First-principles data

- bare tetragonal W2N(001), of the β-Mo2N type versus amorphous SiO2 with 4.1 OH per nm², initial uptake of RuO4 with no inhibitor, at 10 Pa precursor: transition-state theory on optB88-vdW//r2SCAN+rVV10 (no better than guessing on published processes) (remark: r2SCAN+rVV10 missed its lab check on sticking probabilities; first steps on ideal surfaces, not a film's selectivity; one patch of a glass that a learned potential made; the limits are for a further step that takes 1 s or no time; the slab has a lower form; this approach missed its lab check on selectivity; uptake on W2N(001) may be too high) lower bound on log₁₀(r_W<sub>2</sub>N(001)/r_SiO<sub>2</sub>) at 150 °C 10.1, lower bound on log₁₀(r_W<sub>2</sub>N(001)/r_SiO<sub>2</sub>) at 250 °C 9.0, lower bound on log₁₀(r_W<sub>2</sub>N(001)/r_SiO<sub>2</sub>) at 350 °C 8.2, upper end of the estimated range of log10 of the W<sub>2</sub>N(001)-to-SiO<sub>2</sub> uptake rate ratio at 150 °C 22.2, upper end of the estimated range of log10 of the W<sub>2</sub>N(001)-to-SiO<sub>2</sub> uptake rate ratio at 250 °C 21.1, upper end of the estimated range of log10 of the W<sub>2</sub>N(001)-to-SiO<sub>2</sub> uptake rate ratio at 350 °C 20.3